According to ωB97X-D3(BJ), the complexed product pair [SiCl(OCH3)2(CH2CH2CH3)···Si(OCH3)(OSiH3)3] from the reaction of Si(OCH3)3(CH2CH2CH3) with SiCl(OSiH3)3 in the gas phase (singlet; second reactant: a molecular model of a chloride; surface modeled: silica) has an entropy minus the summed entropies of the isolated reactants, all at 1 bar and 298 K of -207.8 J/(mol K) and a total Hirshfeld charge of the reactant 1 fragment of 0.08 e.

According to rev-vdW-DF2 on r2SCAN+rVV10 geometries, Cd/1H-WS2 free-standing monolayer with two adjacent top-face S monovacancies (one Cd atom) (remark: not checked against measurements; assumes that the spin changes freely) has a permeation barrier through the sheet from the upper side, relative to the adsorption site where the atom lands of 5.60 eV and an energy barrier for penetration through the sheet from below, measured from the landing site of 5.87 eV.

According to DD-RSH-CAM, a Rh dopant on an Al site in yttrium aluminum garnet (Y3Al5O12) (site 16a, first coordination shell 6 × O, average site–O distance 1.92 Å) (remark: less sure for a partly filled d or f shell; the host's gap may be too wide) has a charge-state transition level (+2/+1) referenced to the VBM of 1.30 eV, a charge-state transition level (+2/+1) under the CBM of 6.78 eV, a charge-state transition level (+1/0) referenced to the VBM of 2.69 eV, a charge-state transition level (+1/0) under the CBM of 5.38 eV, a charge-state transition level (0/−1) referenced to the VBM of 5.88 eV and a charge-state transition level (0/−1) under the CBM of 2.20 eV.

According to G0W0 from r2SCAN + r2SCAN relaxation energies, a Pt dopant on an Al site in cubic ordered Ga0.75Al0.25P in P-43m (alloy with an ordered atomic arrangement) (remark: spin-orbit coupling matters here, and is left out; less sure for a partly filled d or f shell; a charge may not be stable; not converged with the cell's size; not checked against measurements) has a charge-state transition level (−2/−3) referenced to the VBM of 2.35 eV.